| Formula | Symmetry | System | Functional | Remark | Result |
|---|---|---|---|---|---|
| Si-rich a-SiN:H (13% H) containing one added Ti atom | - | charge state 0, averaged over the lowest-energy site in each cell | DFT (r2SCAN) | not checked against measurements; the glass is a bond-switching model | E$_{sol}$ (ref. bulk Ti) 0.22 eV; solution energy relative to a free titanium atom -4.42 eV |
| Ta2C | P-3m1 | Ti on Ta's site, rich limits set by the pure elements or spontaneous vacancies, ignoring other compounds | optB86b-vdW on r2SCAN geometries | not checked against measurements | Ti impurity formation energy in the Ta-rich limit, referenced to bulk Ti -0.15 eV; Ti impurity formation energy in the C-rich limit, referenced to bulk Ti -1.15 eV |
| tetragonal Ru$_{2}$Al$_{3}$ | I4/mmm | $\mathrm{Li_{Al}}$ defect, most favorable crystallographically distinct site | RPBE on r2SCAN geometries | not checked against measurements | defect formation energy of dissolved Li, chemical potentials fixed by bulk Li and bulk Al 1.42 eV |
| W2C | P-31m | interstitial Pt | PBEsol on r2SCAN geometries | not checked against measurements | dissolution energy of Pt, referenced to bulk Pt 4.52 eV |
| interstitially incorporated Co in amorphous Nb$_{2}$O$_{5}$ | - | +1 charge state, Fermi level at the middle of the gap, averaged over supercells using the most stable site in each | DFT (r2SCAN) | not checked against measurements; a learned potential made the glass; an electronic state is unsure | E$_{sol}$ (ref. bulk Co) -0.58 eV; solution energy relative to a free cobalt atom -5.21 eV |
| trigonal Ni$_{2}$Al$_{3}$ | P-3m1 | $\mathrm{Hf_{Ni}}$ defect | PBEsol on r2SCAN geometries | not checked against measurements; may not be converged with the cell's size | defect formation energy of dissolved Hf, chemical potentials fixed by bulk Hf and bulk Ni 3.95 eV |
| cubic NiSi$_{2}$ | Fm-3m | $\mathrm{Cd_{Ni}}$ defect, chemical potentials bounded by the elemental phases or spontaneous vacancy formation, competing compounds not considered | DFT (r2SCAN) | not checked against measurements | Cd impurity formation energy in the Ni-rich limit, referenced to bulk Cd 4.70 eV; Cd impurity formation energy in the Si-rich limit, referenced to bulk Cd 4.36 eV |
| an extra Ag atom in amorphous Si2N2O | - | charge -1, Fermi level at mid-gap, mean over cells' lowest sites | r2SCAN+rVV10 on r2SCAN geometries | not checked against measurements; a learned potential made the glass; the guest binds to a flaw of the glass in some cells | E$_{sol}$ (ref. bulk Ag) 1.99 eV; solution energy relative to a free silver atom -1.18 eV |
| tetragonal NbAl$_{3}$ | I4/mmm | $\mathrm{Ca_{Nb}}$ defect, chemical potentials bounded by the elemental phases or spontaneous vacancy formation, competing compounds not considered | DFT (r2SCAN) | not checked against measurements | Ca impurity formation energy in the Nb-rich limit, referenced to bulk Ca 2.82 eV; Ca impurity formation energy in the Al-rich limit, referenced to bulk Ca 0.90 eV |
| cubic Al$_{3}$Sc | Pm-3m | $\mathrm{K_{Al}}$ defect, chemical potentials bounded by the elemental phases or spontaneous vacancy formation, competing compounds not considered | DFT (r2SCAN) | not checked against measurements | K impurity formation energy in the Al-rich limit, referenced to bulk K 4.33 eV; K impurity formation energy in the Sc-rich limit, referenced to bulk K 3.67 eV |
| extra Sn atom in OSG (SiCOH) with a methyl group on every Si | - | +2 charge state, Fermi level at the middle of the gap, averaged over supercells using the most stable site in each | PBEsol on r2SCAN geometries | not checked against measurements; the glass is a bond-switching model | E$_{sol}$ (ref. bulk Sn) 4.03 eV; solution energy relative to a free tin atom 0.46 eV |
| interstitially incorporated Pd in amorphous Ti$_{38}$B$_{25}$N$_{37}$ | - | relaxation started from the biggest holes in the network, averaged over sites | DFT (r2SCAN) | not checked against measurements; a learned potential made the glass | E$_{sol}$ (ref. bulk Pd) 0.76 eV |
| ordinary-density a-SiO$_{2}$ constructed with a bond-switching algorithm | - | one HCl molecule, lowest-energy interstitial site of one cell, centre 3.19 Å from the nearest pristine host atom, shortest contact with the host H···O 1.95 Å | PBE0-D3(BJ) on r2SCAN+rVV10 geometries | not checked against measurements; the glass is a bond-switching model | E(host + dissolved gas) − E(host) − E(free gas) -0.43 eV |
| Ni3Si | Pm-3m | Os on Si's site | PBEsol on r2SCAN geometries | not checked against measurements | defect formation energy of dissolved Os, chemical potentials fixed by bulk Os and bulk Si 3.38 eV |
| TaN | P-62m | K on Ta's site, the lowest of the inequivalent sites, rich limits set by the pure elements or spontaneous vacancies, ignoring other compounds | PBEsol on r2SCAN geometries | not checked against measurements; may not be converged with the cell's size | K impurity formation energy in the Ta-rich limit, referenced to bulk K 4.98 eV; K impurity formation energy in the N-rich limit, referenced to bulk K 2.29 eV |
| tetragonal Ti$_{2}$CN | I4$_{1}$/amd | $\mathrm{Ga_{Ti}}$ defect, ordered phase of the alloy | RPBE on r2SCAN geometries | not checked against measurements | defect formation energy of dissolved Ga, chemical potentials fixed by bulk Ga and bulk Ti 4.50 eV |